Formula, System, Functional, Remark, Result
α-cristobalite SiO₂(101) surface with 4.9 single silanol groups/nm², "reaction O-H* + SiMe3(NHSiMe3) + H2O → O-SiMe3* + SiMe3(NH2) + H2O (first ligand exchange), 1.63 nm² cell", r2SCAN+rVV10, not checked against measurements, "pre-reaction co-adsorption energy of both molecules, negative if bound -1.61 eV; E(separated products) − E(separated reactants) -0.75 eV; energy of the separated products relative to the separated reactants for the best site identified -0.83 eV; reaction energy from isolated reactants to adsorbed products (before desorption) -2.35 eV; E_des (both gaseous products) 1.60 eV"
β-Si₃N₄(0001) surface with 6.0 F atoms and 6.0 NH groups per nm², "etch step (*N)2(*NH)SiF + HF(g) + HF(g) → (*N)(*NH)SiF2 + *NH + HF(g) (HF breaking the Si-N back bond (to *N), with a second HF as the proton's relay), 1.50 nm² cell", HSE06-D3(BJ)//r2SCAN+rVV10 with a ωB97M-V cluster correction, not checked against measurements, ΔE_ads of the co-adsorbed reactant pair (negative if favorable) -0.61 eV